Calculated properties

Ga3Tl2Li3K4F18 (space group R-3m) by r2SCAN → electronic permittivity by r2SCAN 2.37
beryllium aluminum oxide (Be15Al4O21) (space group P31m) by r2SCAN → electronic permittivity by r2SCAN 2.95
HgBeSe2 (space group I-42d) by r2SCAN → electronic permittivity by r2SCAN 7.86
Sb3AsI12Br8Cl24 (space group P1) by r2SCAN → electronic permittivity by r2SCAN 4.66
In2TeSe4 (space group I4/m) by r2SCAN → electronic permittivity by r2SCAN 9.05
copper uranium vanadium oxide (CuUVO6) (space group P2_1/c) by r2SCAN → electronic permittivity by r2SCAN 5.06
indium arsenide by r2SCAN → electronic permittivity by r2SCAN 12.94; vs experiment: electronic permittivity 12.3 (table mostly at 300 K)
Zn3Se2S (space group P3m1) by r2SCAN → electronic permittivity by r2SCAN 6.07